{"formula": "the first transition state in the aqueous cleavage of the Si-N bond of Si(NHSiH3)(NH2)2-NHSiH3 (a cluster model of silicon nitride) by HF2⁻", "case": "3 further explicit waters, etchant at 1 mol/L, associative path; at this point: Si-F forms", "xc": "B3LYP-D4/C-PCM", "Si–N distance to the leaving group [Å]": 1.710, "magnitude of the imaginary vibrational frequency [cm-1]": 95, "d(Si–F) of the forming bond [Å]": 2.419, "∠(incoming group···central atom–leaving group) [°]": 81}
{"formula": "second intermediate in the aqueous cleavage of the Si-N bond of Si(NHSiH3)2F-NHSiH3 (a cluster model of silicon nitride) by water (helped by F⁻)", "case": "3 further explicit waters, etchant at 1 mol/L, associative path; at this point: adduct", "xc": "B3LYP-D4/C-PCM", "Si–N distance to the leaving group [Å]": 2.105, "new-bond length d(Si–O) [Å]": 1.668, "entering group–reaction centre–leaving group bond angle [°]": 87}
{"formula": "transition state of the gas-phase reaction Si(CH3)3(N(CH3)2) + cyclo[CH2SiH2CH2SiH2] → Si(CH3)3(CH2SiH2CH2SiH2N(CH3)2)", "case": "singlet path; second reactant: a molecular model of a carbosilane ring of two Si; surface modeled: a low-k organosilicate", "xc": "ωB97X-D3(BJ)", "bond-forming Si···N distance [Å]": 1.87, "MBO of the forming Si–N bond": 0.73}
{"formula": "fifth intermediate in the aqueous cleavage of the Si-N bond of Si(NH2)2F-NHSiH3 (a cluster model of silicon nitride) by NH3", "case": "3 further explicit waters, etchant at 1 mol/L, associative path; at this point: adduct", "xc": "B3LYP-D4/C-PCM", "Si–N distance to the leaving group [Å]": 2.021, "new-bond length d(Si–O) [Å]": 1.754, "entering group–reaction centre–leaving group bond angle [°]": 88}
{"formula": "fourth transition state in the aqueous cleavage of the Si-N bond of SiF3-NHSiH3 (a cluster model of silicon nitride) by F⁻", "case": "3 further explicit waters, etchant at 1 mol/L, associative path; at this point: Si-N breaks", "xc": "B3LYP-D4/C-PCM", "Si–N distance to the leaving group [Å]": 3.167, "magnitude of the imaginary vibrational frequency [cm-1]": 60}
{"formula": "second intermediate (IM2) in Si-N bond cleavage by HCl(aq) in silicon nitride modeled as the cluster Si(NH2)2(OH)-NHSiH3", "case": "3 further explicit waters, etchant at 1 mol/L, its parts already together, associative path; at this point: adduct", "xc": "B3LYP-D4/C-PCM", "Si–N distance to the leaving group [Å]": 2.017}
{"formula": "TS1 of Si(OH)3-NH2 + H2O (silicon nitride cluster model, Si–N cleavage, HF-assisted, aq.)", "case": "3 further explicit waters, etchant at 1 mol/L, associative path; at this point: Si-O forms", "xc": "B3LYP-D4/C-PCM", "Si–N distance to the leaving group [Å]": 1.872, "magnitude of the imaginary vibrational frequency [cm-1]": 106, "d(Si–O) of the forming bond [Å]": 2.391, "∠(incoming group···central atom–leaving group) [°]": 173}
{"formula": "pre-reaction adduct of C6H5NH2 with the OSiH2OSiH2OSiH2OSiH2 ring en route to C6H5NHSiH2OSiH2OSiH2OSiH2OH in the gas phase", "case": "singlet; second reactant: a molecular model of a siloxane ring of four Si; surface modeled: silica", "xc": "ωB97X-D3(BJ)", "Si-N bond distance (bond that forms during the reaction) [Å]": 3.32, "MBO(Si–N) for the bond formed during the reaction": 0.03}